Calculated properties

## CH₂C(C)CH* → CH₂CC* + CH* on Ru(0001) precovered with 3.9 O atoms/nm², 1.02 nm² cell
rev-vdW-DF2 results
remark: this method missed its lab check on clean surfaces' barriers
activation barrier from the adsorbed reactant: 0.83 eV
reverse activation barrier from the separately adsorbed products: 1.10 eV
energy of the transition state less that on the clean surface, both relative to the gas: 0.77 eV

## I-transfer step from adsorbed Al(CH₃)₂I to the Mo(111) surface, Al(CH₃)₂I* → Al(CH₃)₂* + I*
r²SCAN+rVV10//rev-vdW-DF2 results
remark: the same calculation in rev-vdW-DF2 missed its lab check
activation barrier from the adsorbed reactant: 0.10 eV
energy of the transition state relative to the gas-phase reactant: -3.92 eV

## scission of surface-bound SiFN(CH₃)₂ into surface-bound N(CH₃)₂ and SiF on the Ni/Si termination of NiSi(111)
optB88-vdW//rev-vdW-DF2 results
remark: the same calculation in rev-vdW-DF2 missed its lab check; the surface itself rearranges
activation barrier from the adsorbed reactant: 0.54 eV

## reaction Ir(EtCp)(cod)* → Ir(cyclo[CCH2CH2CHCHCH2CH2CH])(EtCp)* + H* on Ir(111) precovered with 1.2 (EtCp) per nm², 1.61 nm² cell, cod: 1,5-cyclooctadiene
optB88-vdW//rev-vdW-DF2 results
remark: the same calculation in rev-vdW-DF2 missed its lab check on clean surfaces' barriers
activation barrier from the adsorbed reactant: 0.79 eV

## the reaction Si3H8* → SiH3SiHSiH3* + H* on Si-terminated C54-TiSi2(111)
rev-vdW-DF2 results
remark: this method missed its lab check; it probably has a faster way to split
activation barrier from the adsorbed reactant: 0.07 eV
energy of the transition state relative to the gas-phase reactant: -0.74 eV

## dissociation of adsorbed cyclo[CH₂CHCHCHCHCH] into adsorbed C₆H₆ and H on the W(110) surface
r²SCAN+rVV10//rev-vdW-DF2 results
remark: the same calculation in rev-vdW-DF2 missed its lab check
activation barrier from the adsorbed reactant: 0.09 eV

## H-transfer step from adsorbed CH₂CHCO to the Rh(111) surface, CH₂CHCO* → CH₂CCO* + H*
r²SCAN+rVV10//rev-vdW-DF2 results
remark: the same calculation in rev-vdW-DF2 missed its lab check; the slab's lower magnetic state isn't used
activation barrier from the adsorbed reactant: 0.89 eV

## dissociation step Al(L)Cl* → Al(L)* + Cl* (L = N,N'-dimethylacetamidinate) on the Al/Co-terminated CoAl(110) slab, Me-amd: N,N'-dimethylacetamidinate
optB88-vdW//rev-vdW-DF2 results
remark: the same calculation in rev-vdW-DF2 missed its lab check
activation barrier from the adsorbed reactant: 0.20 eV